With DFT (PBEsol), we obtain for beta-ZrSi (Cmcm) a density of states within about 0.2 eV of the Fermi level of 0.278 states/eV per atom.
Calculations on Al2 In2 N3 Sb1 (Cm) with BEEF-vdW yield a density of states within about 0.2 eV of the Fermi level of 0.225 states/eV per atom.
With r²SCAN+SOC, we obtain for Mg1 Mo1 Zn2 (P4/mmm) a density of states within about 0.2 eV of the Fermi level of 0.472 states/eV per atom and a mean Fermi velocity of 5.641 10⁵ m/s.
With DFT (PBEsol), we obtain for C1 O1 Zr2 (R3m) (lattice parameters set to Ti2CO values) a density of states within about 0.2 eV of the Fermi level of 0.151 states/eV per atom, a mean Fermi velocity of 5.566 10⁵ m/s, a Drude plasma energy (mean over directions) of 3.755 eV, a Drude plasma energy (in the basal plane) of 4.059 eV, a Drude plasma energy (along c) of 3.058 eV and a resistivity times mean free path, ρλ (mean over directions) of 21.15 10⁻¹⁶ Ω m².
Calculations on Mg2 Nb1 Zn3 (P4/mmm) with HSE06 hybrid DFT yield a density of states within about 0.2 eV of the Fermi level of 0.341 states/eV per atom, a shear modulus (Hill average) of 37.32 GPa, a Young's modulus (Hill average) of 95.90 GPa, an elastic constant C11 of 144.9 GPa, an elastic constant C12 of 33.91 GPa and an elastic constant C13 of 58.28 GPa.
With HSE06 hybrid DFT, we obtain for P1 Pd1 Ru1 (F-43m) a density of states within about 0.2 eV of the Fermi level of 0.297 states/eV per atom and a mean Fermi velocity of 9.311 10⁵ m/s.
With r2SCAN meta-GGA, we obtain for LaMg2Si2 (I4/mmm) a density of states within about 0.2 eV of the Fermi level of 0.433 states/eV per atom, a Drude plasma energy (mean over directions) of 4.751 eV, a Drude plasma energy (in the basal plane) of 3.348 eV, a Drude plasma energy (along c) of 6.730 eV, a resistivity times mean free path, ρλ (mean over directions) of 14.80 10⁻¹⁶ Ω m² and a resistivity times mean free path, ρλ (in the basal plane) of 27.04 10⁻¹⁶ Ω m².
Calculations on Hf4 In1 N2 Pt1 (P-6m2) with r2SCAN meta-GGA yield a density of states within about 0.2 eV of the Fermi level of 0.472 states/eV per atom.
Calculations on Rb2InBi (Cmcm) with DFT (PBEsol) yield a density of states within about 0.2 eV of the Fermi level of 0.768 states/eV per atom, a shear modulus (Hill average) of 5.01 GPa, a Young's modulus (Hill average) of 13.25 GPa, a Poisson's ratio (Hill average) of 0.321, a longitudinal speed of sound in a polycrystal of 1.931 km/s and a transverse speed of sound in a polycrystal of 0.992 km/s.
Calculations on Mg1 Zr3 (Pmmm) (lattice parameters set to Zr3Zn values) with DFT (PBEsol) yield a density of states within about 0.2 eV of the Fermi level of 0.939 states/eV per atom, a Drude plasma energy (mean over directions) of 4.301 eV and a resistivity times mean free path, ρλ (mean over directions) of 11.30 10⁻¹⁶ Ω m².
Calculations on Cu2 Ti3 Zn1 (P4/mmm) with AM05 yield a density of states within about 0.2 eV of the Fermi level of 1.126 states/eV per atom, a spin polarisation near the Fermi level of -9.82 % and a largest spin moment on one atom of 0.627 μB.
Calculations on Ag1 Cu1 Mg1 Zr1 (F-43m) (lattice parameters set to MgZrAuAg values) with DFT (PBEsol) yield a density of states within about 0.2 eV of the Fermi level of 0.526 states/eV per atom and a mean Fermi velocity of 4.452 10⁵ m/s.